First-principles data

DFT-r2SCAN run on Ni2Si in #189 finished: modulus of rigidity = 78 GPa, modulus of elasticity in tension = 210 GPa [measured: Ni2Si (Pnma): Young's modulus 160.88 GPa]
DFT-r2SCAN run on TiV2GaC2 in #194 finished: modulus of rigidity = 138 GPa, modulus of elasticity in tension = 337 GPa
r2SCAN+rVV10 run on NaLiAs2S4 in #1 finished: modulus of rigidity = 15 GPa, modulus of elasticity in tension = 37 GPa
r2SCAN+rVV10 run on Bi3ScS6 in #11 finished: modulus of rigidity = 25 GPa, modulus of elasticity in tension = 64 GPa
DFT-r2SCAN run on Sr3Ni2O5 in #71 finished: modulus of rigidity = 76 GPa, modulus of elasticity in tension = 188 GPa
DFT-r2SCAN run on Ba2ScIrO6 in #225 finished: modulus of rigidity = 93 GPa, modulus of elasticity in tension = 234 GPa
DFT-r2SCAN run on mu-Nb6Fe7 in #166 finished: modulus of rigidity = 91 GPa, modulus of elasticity in tension = 232 GPa
DFT-r2SCAN run on Sc5SbTe5 in #12 finished: modulus of rigidity = 36 GPa, modulus of elasticity in tension = 90 GPa
DFT-r2SCAN run on Sr3Nd2Sn4 in #14 finished: modulus of rigidity = 23 GPa, modulus of elasticity in tension = 57 GPa
DFT-r2SCAN run on 1T-PdTe2 finished: modulus of rigidity = 22 GPa, modulus of elasticity in tension = 57 GPa
DFT-r2SCAN run on TiMo6Ru in P4/mmm finished: modulus of rigidity = 92 GPa, modulus of elasticity in tension = 245 GPa
DFT-r2SCAN run on HoFe2Si2 in #139 finished: modulus of rigidity = 72 GPa, modulus of elasticity in tension = 183 GPa
DFT-r2SCAN run on ScGaO3 in #33 finished: modulus of rigidity = 71 GPa, modulus of elasticity in tension = 187 GPa
DFT-r2SCAN run on CaLaCu4 in #44 finished: modulus of rigidity = 21 GPa, modulus of elasticity in tension = 58 GPa
DFT-r2SCAN run on Pd3Al2 in #139 finished: modulus of rigidity = 53 GPa, modulus of elasticity in tension = 145 GPa
DFT-r2SCAN run on Sc3CBi in Pm-3m finished: modulus of rigidity = 72 GPa, modulus of elasticity in tension = 175 GPa